First-principles data

The complex formed by a zirconium-on-indium substitution and an oxygen interstitial in bixbyite indium oxide (Ia-3) (charge 0, spin 1/2, on the In site with 6 O at a mean 2.19 Å, about C1 symmetry, nucleus: In with 6 O at 2.10 to 2.23 Å, 2.1 Å from the atom with the most spin) was studied in HSE06 (remark: this charge is never the stable one), where its e²Qq/h of ¹¹⁵In equals 188 MHz, its electric field gradient asymmetry parameter equals 0.33, its net spin within the atom's Voronoi cell equals -0.006 electrons, its net s-electron spin within the atom's projector augmented-wave sphere equals -0.003 electrons and its spin-up minus spin-down p occupation in the atom's PAW sphere equals -0.004 electrons.